Simulation summary

1. Sc3CoC4 on GaN(0001): r2SCAN with HSE06 band edges (remark: this method failed its lab check) n-type barrier height 1.50 eV, p-type barrier height 1.65 eV
2. ZnO(0001)–Pt$_2$Ga$_3$ interface: r2SCAN with HSE06 band edges (remark: this method failed its lab check) n-type barrier height 0.22 eV, p-type barrier height 2.28 eV